Task: estimate the RPBE//rev-vdW-DF2 result for Ru(Me-amd)(CO)2 adsorbed on Ru(0001) (Me-amd: N,N'-dimethylacetamidinate) (remark: the same calculation in rev-vdW-DF2 missed its lab check).
Answer: ΔEf (vs. Ru(s), CH4(g), NH3(g), H2O(g), H2(g)) 8.79 eV

Task: estimate the HSE06 (relaxed in HSE06) result for nitrogen substituting for oxygen in amorphous indium gallium zinc oxide (In:Ga:Zn = 4:2:3) (host O site (original neighbors: Ga 1.85 Å, Zn 1.87 Å, In 2.14 Å), Fermi level: CBM, references: 1/2 N2, 1/2 O2) (remark: a learned potential made the glass; not checked against measurements, and a related check on crystals missed; one site in one model).
Answer: energy of formation for charge state +1 5.40 eV, energy of formation for charge state 0 4.64 eV and energy of formation for charge state -1 3.96 eV

Q: What does HSE06 give for an interstitial N2 molecule in amorphous In-Ga-Zn oxide (In:Ga:Zn = 1:2:1) (at a site beside a void where it rests at charge 0 as an N2 molecule, with N bonded to no metal, and N bonded to no metal, Fermi level at the conduction band minimum, against N2 gas) (remark: a learned potential made the glass; not checked against measurements; without dispersion; one site in one model)?
A: The energy of formation for charge state 0 is 0.85 eV.

Task: estimate the HISS result for interstitial O in amorphous InGaZnO4 of low density (5.24 g/cm³) (at a site where it rests at charge 0 as a peroxide ion, with O bonded to Ga at 1.94 Å, Ga at 1.97 Å, and O bonded to Zn at 1.97 Å, In at 2.34 Å, Fermi level at the conduction band minimum, against ½O2) (remark: a learned potential made the glass; not checked against measurements, and a related check on crystals missed; one site in one model).
Answer: energy of formation for charge state 0 0.92 eV

Q: What does RPBE//rev-vdW-DF2 give for SiCl2OH adsorbed on Ru/Si-terminated CsCl-type RuSi(110) (remark: the same calculation in rev-vdW-DF2 missed its lab check)?
A: The E_form using H2O, SiH4, HCl and H2 gases as references is -2.69 eV.

Task: estimate the rev-vdW-DF2 result for SiHCH3 surface species on a Mo3Si(110) slab with silicon termination (remark: this method missed its lab check; some starts fell apart, so it may be short-lived).
Answer: formation energy referenced to gas-phase CH4, SiH4 and H2 -0.87 eV

Q: What does r2SCAN give for interstitial O in amorphous In-Ga-Zn oxide (In:Ga:Zn = 1:1:4) (at a site where it rests at charge 0 as a peroxide ion, with O bonded to Zn at 1.94 Å, Zn at 2.02 Å, Zn at 2.26 Å, and O bonded to In at 2.11 Å, In at 2.19 Å, Fermi level at the conduction band minimum, against ½O2) (remark: a learned potential made the glass; not checked against measurements, and a related check on crystals missed; one site in one model)?
A: The energy of formation for charge state 0 is 0.55 eV and the energy of formation for charge state -2 is -0.62 eV.

Task: estimate the HSE06 result for fluorine substituting for oxygen in amorphous indium gallium zinc oxide (In:Ga:Zn = 2:1:2) (host O site (original neighbors: Ga 1.80 Å, Zn 1.96 Å, In 2.10 Å), Fermi level: CBM, references: 1/2 F2, 1/2 O2) (remark: a learned potential made the glass; not checked against measurements; one site in one model; in a larger cell the conduction band may take its electrons).
Answer: energy of formation for charge state -1 1.07 eV

Task: estimate the RPBE//rev-vdW-DF2 result for SiOH* on Mo(111) (remark: the same calculation in rev-vdW-DF2 missed its lab check).
Answer: formation energy referenced to gas-phase H2O, SiH4 and H2 -2.09 eV

Task: estimate the r2SCAN+rVV10//rev-vdW-DF2 result for CHCHC adsorbed on Si-terminated ZrSi2(021) (axes c < a < b) (remark: the same calculation in rev-vdW-DF2 missed its lab check).
Answer: ΔEf [CH4(g)/H2(g) reference] 3.30 eV

Q: What does DD-PBE0 give for self-trapped holes (a peroxide at charge +2) in amorphous In-Ga-Zn oxide (In:Ga:Zn = 2:1:3) (on atoms within a few Å of an O site at the top of the valence band, originally bonded to Zn at 1.93 Å, In at 2.04 Å, In at 2.07 Å, Fermi level at the conduction band minimum, against the perfect film) (remark: a learned potential made the glass; not checked against measurements, and a related check on crystals missed; one site in one model)?
A: The energy of formation for charge state +2 is 3.65 eV.

Task: estimate the r2SCAN+rVV10//rev-vdW-DF2 result for Ti(C2H4)CpCl2 adsorbed on Al-terminated Al3Ti(110) (remark: the same calculation in rev-vdW-DF2 missed its lab check; some starts fell apart, so it may be short-lived).
Answer: formation energy taking Ti(s), CH4(g), HCl(g) and H2(g) as the reference states 3.90 eV

Task: estimate the r2SCAN result for interstitial H near the interface of SiO2 on the polar faces of 4H-SiC (2.0 Å into the amorphous SiO2 from interface 2, the C face, (000-1), of 4H-SiC against SiO2, bonded to 1 O at charge +1, bonded to 1 C at charge -1, Fermi level at the VBM of 4H-SiC, against H2 molecules) (remark: one site in one model; its depth differs with its charge; not checked against measurements).
Answer: formation energy for a defect charge of -1 1.40 eV

Q: What does optB88-vdW//rev-vdW-DF2 give for the Al/Rh-terminated RhAl(110) surface with adsorbed Al(CH3CH(CH2)CH3)Cl (remark: the same calculation in rev-vdW-DF2 missed its lab check)?
A: The formation energy taking Al(s), CH4(g), HCl(g) and H2(g) as the reference states is -0.62 eV.

Task: estimate the rev-vdW-DF2 result for SiFN(CH3)2/CoSi(100) with mixed Co/Si termination (remark: this method missed its lab check).
Answer: formation energy against CH4(g), NH3(g), SiH4(g), HF(g) and H2(g) -1.12 eV

Q: What does r2SCAN+rVV10//rev-vdW-DF2 give for atomic B on Si-terminated IrSi(011) (axes b < a < c) (remark: the same calculation in rev-vdW-DF2 missed its lab check)?
A: The ΔEf [BH3(g)/H2(g) reference] is -0.01 eV.

Task: estimate the r2SCAN+rVV10//rev-vdW-DF2 result for CHNC* on Rh(111) (remark: the same calculation in rev-vdW-DF2 missed its lab check; the slab's lower magnetic state isn't used).
Answer: formation energy referenced to gas-phase CH4, NH3 and H2 3.74 eV

Q: What does RPBE//rev-vdW-DF2 give for Hf(NH2)Cl4 adsorbed on Hf/N-terminated HfN(100) (remark: the same calculation in rev-vdW-DF2 missed its lab check; the program warned about an electronic state)?
A: The formation energy taking Hf(s), HCl(g), NH3(g) and H2(g) as the reference states is -9.22 eV.

Q: What does optB88-vdW//rev-vdW-DF2 give for CH3C(CH)CH3/CoAl(110) with mixed Al/Co termination (remark: the same calculation in rev-vdW-DF2 missed its lab check)?
A: The ΔEf [CH4(g)/H2(g) reference] is 2.69 eV.

Q: What does DD-PBE0 give for a peroxide O-O dimer (self-trapped holes, defect charge +2) in amorphous In-Zn-O (2:1 In:Zn) (on atoms within a few Å of an O site at the top of the valence band, originally bonded to Zn at 1.91 Å, Zn at 2.13 Å, In at 2.14 Å, In at 2.18 Å, Fermi level at the conduction band minimum, against the perfect film) (remark: a learned potential made the glass; not checked against measurements, and a related check on crystals missed; one site in one model; includes a lasting rearrangement of the glass)?
A: The energy of formation for charge state +2 is 2.47 eV.

Q: What does r2SCAN+rVV10//rev-vdW-DF2 give for cyclo[C(O)CH2CH2CHCHCH2CH2CH] adsorbed on Cu(111) (remark: the same calculation in rev-vdW-DF2 missed its lab check)?
A: The formation energy referenced to gas-phase H2O, CH4 and H2 is 8.76 eV.

Q: What does optB88-vdW//rev-vdW-DF2 give for SiF3 surface species on an MoSi2(112) slab (tetragonal, Si-terminated) (remark: the same calculation in rev-vdW-DF2 missed its lab check)?
A: The formation energy referenced to gas-phase HF, SiH4 and H2 is -4.82 eV.

Q: What does RPBE//rev-vdW-DF2 give for SiHN(C(CH3)(NCH(CH3)2))(CH(CH3)2)* on Co/Si-terminated CoSi2(110) (remark: the same calculation in rev-vdW-DF2 missed its lab check)?
A: The E_form using CH4, NH3, SiH4 and H2 gases as references is 8.66 eV.

Task: estimate the r2SCAN+rVV10//rev-vdW-DF2 result for BOC(CF3)(CHC(CF3)(O)) on Ir(211) (remark: the same calculation in rev-vdW-DF2 missed its lab check).
Answer: formation energy against BH3(g), H2O(g), CH4(g), HF(g) and H2(g) 5.23 eV